Crystal  Symmetry  Functional  Spin-wave stiffness D from energy mapping [meV Å²]
VNbF₆  P1̄  r2SCAN+U fit to orders  34